DFT results

formula	space group	method	result
ThCrB4	Pbam	DFT-r2SCAN	density of states at the Fermi level with spin-orbit coupling 0.22 per eV per atom
ordered Hf0.75Ti0.25N	Pm-3m	DFT-r2SCAN	density of states at the Fermi level with spin-orbit coupling 0.35 per eV per atom; cohesive energy including spin-orbit coupling 7.11 eV per atom
TiTa2Te4	C2/m	DFT-r2SCAN	density of states at the Fermi level with spin-orbit coupling 0.33 per eV per atom
Ti4C3Sb	P63/mmc	DFT-r2SCAN	density of states at the Fermi level with spin-orbit coupling 0.27 per eV per atom
Y3RhAl3Sn2	P-62m	DFT-r2SCAN	density of states at the Fermi level with spin-orbit coupling 0.27 per eV per atom
Pb2Ba3SbO9	P-1	DFT-r2SCAN	density of states at the Fermi level with spin-orbit coupling 0.08 per eV per atom
IrCo2Fe	P4/mmm	DFT-r2SCAN	density of states at the Fermi level with spin-orbit coupling 0.69 per eV per atom; cohesive energy including spin-orbit coupling 5.09 eV per atom
La2Ir3AuSb4	P-4m2	DFT-r2SCAN	density of states at the Fermi level with spin-orbit coupling 0.44 per eV per atom
Ni2IrPd	R-3m	DFT-r2SCAN	density of states at the Fermi level with spin-orbit coupling 0.78 per eV per atom
Al4Au8Sr	I4/mmm	DFT-r2SCAN	density of states at the Fermi level with spin-orbit coupling 0.34 per eV per atom
Sr2Pd3PtSi4	P-4m2	DFT-r2SCAN	density of states at the Fermi level with spin-orbit coupling 0.43 per eV per atom
Zn2Au4Sr	I4/mmm	DFT-r2SCAN	density of states at the Fermi level with spin-orbit coupling 0.25 per eV per atom